DFT results

| Crystal | Symmetry | Case | Method | Remark | Result |
|---|---|---|---|---|---|
| TiRu2MoN4 | P3m1 | - | HSE06 | - | average volume per atom 9.9 Å^3/atom |
| TiTaSb | I4/mmm, tetragonal | sheared by +5.4% between the [001] and [110] axes | SevenNet-0 (machine-learned potential) | - | min. optical phonon freq. at Γ (imag. as negative) 62.44 cm-1 |
| Cu2InGaO4 | C2/m, monoclinic | - | LDA | - | effective mass of electrons 0.45 m₀ |
| La2Ir | P-3m1, trigonal | - | rev-vdW-DF2 | without LO-TO splitting | highest Γ-point phonon frequency 137 cm-1 |
| TiNbFe | Imma | - | PET-OMat-S (machine-learned potential) | - | formation energy from the elements -0.06 eV atom⁻¹ |
| La4Se5S | Pm | - | HSE06 | without LO-TO splitting | highest Γ-point phonon frequency 281 cm-1 |
| Ti2InSb3 | P-4m2, tetragonal | - | PBEsol | - | resistivity ρ at 300 K 42.9 μΩ cm |
| ordered Mg0.25Cd0.75S | R3m, rhombohedral | - | r2SCAN+D3(BJ) | without LO-TO splitting | highest Γ-point phonon frequency 375 cm-1 |
| Pt3AuAl8 | Pm-3m, cubic | - | rev-vdW-DF2 | - | average volume per atom 17.7 Å^3/atom |
| Ir | R-3m, rhombohedral | - | optB86b-vdW | - | density of states within about 0.2 eV of the Fermi energy 1.101 states/eV per atom; average electron speed at the Fermi level 5.265 10⁵ m/s |
| Ba2Fe2OSe2F2 | I4/mmm | - | LDA | - | formation energy from the elements -2.21 eV atom⁻¹ |
| Sc3Zn2Ga | P-3m1, trigonal | - | r2SCAN+SOC | - | density of states within about 0.2 eV of the Fermi energy 0.678 states/eV per atom |
| CoN | F-43m | - | PBEsol | - | C44 66.71 GPa; Poisson's ratio from the Hill-averaged bulk and shear moduli 0.411; aggregate compressional wave velocity VP 7.307 km/s; polycrystalline transverse sound velocity 2.844 km/s; θD^el 457.3 K |
| CaAgSbO4 | I-4 | - | AM05 | - | calculated Eg (direct) 1.166 eV |
| SiTeS | I212121 | - | r2SCAN | - | average volume per atom 28.7 Å^3/atom |
| FrRb2Ag3Sb2 | R-3m, rhombohedral | - | r2SCAN | - | effective mass of electrons 0.32 m₀ |
| CV2 | P-3m1, trigonal | - | AM05 | doubtful | average electron speed at the Fermi level 2.087 10⁵ m/s |
| La2MnO4 | I4/mmm | at 16 GPa | AM05+U | - | maximum site-projected spin moment 2.936 μB |
| Cu3V2O8 | P-1, triclinic | - | optB86b-vdW | doubtful: it includes the strain energy of another functional's geometry | formation energy from the elements -1.61 eV atom⁻¹ |
| Sc4PdNi2Cu | R-3m, rhombohedral | sheared by +1.5% between the [0001] and [1-100] axes | r2SCAN | - | average nearest-neighbor distance 2.758 angstrom; shortest Cu–X distance (X in the first shell) 2.748 angstrom; distance from Cu to its farthest first-shell neighbor 2.778 angstrom |
| SrRh2P2 | I4/mmm | on the lattice of BaRh2P2 | PBEsol | - | min. optical phonon freq. at Γ (imag. as negative) 73.75 cm-1 |
| NbWS2Te2 | P-6m2 | - | HLE17 | - | density of states within about 0.2 eV of the Fermi energy 0.888 states/eV per atom |
| MgZnGeS4 | I-4, tetragonal | +1.2% axial strain in the [110] direction | PBEsol | - | min. optical phonon freq. at Γ (imag. as negative) 101.3 cm-1; average electronic part of the relative permittivity 5.797; orientationally averaged refractive index in the long-wavelength limit 2.408 |
| Ta2NbAsB2 | Amm2, orthorhombic | - | PET-OMAD-S (machine-learned potential) | - | average volume per atom 14.1 Å^3/atom |
| RbAg2H2F | I4/mmm, tetragonal | constrained to the RbK2H2F lattice | DD-RSH-CAM | - | calculated Eg (direct) 3.448 eV |
| YCu2GeP | I4mm | - | r2SCAN | - | density 6.661 g cm⁻³; average nearest-neighbor distance 2.508 angstrom; lattice parameter a 3.979 angstrom; unit cell dimension c 10.07 angstrom; mean distance d_avg of the 4 nearest atoms from the Cu site 2.390 angstrom |
| NaAgYInI6 | R3, rhombohedral | +2% equibiaxial strain in (0001), other strain components zero | MN15 | - | calculated Eg (direct) 4.765 eV |
| Mo2TiSi3 | Amm2 | - | r2SCAN+SOC | - | average volume per atom 14.2 Å^3/atom |
| CsAgMgTe2 | I-4m2 | +3% uniaxial strain along [100] | PBEsol+D3(BJ)-ATM | without LO-TO splitting | highest Γ-point phonon frequency 258 cm-1 |
| LiNbO3-type ZnSnO3 | R3c, rhombohedral | +2.25% axial strain along [0001] at fixed cross-section | PBEsol | - | total energy per atom referenced to zero strain 4.355 meV per atom; uniaxial stress (tension positive) 5.449 GPa |
| WSbO4 | Pnc2, orthorhombic | - | OFR2 | - | density of states within about 0.4 eV of the Fermi energy 0.297 states/eV per atom |
| SrMgInAl2 | Imm2 | - | r2SCAN | - | formation energy from the elements -0.30 eV atom⁻¹ |